DFT results

trigonal intermetallic CaLaMg2In2 in P-3m1 was studied in r2SCAN, where its nearest-neighbour Mg–In distance equals 2.92 Å, its nearest-neighbour La–In distance equals 3.43 Å and its nearest-neighbour Ca–Mg distance equals 3.48 Å.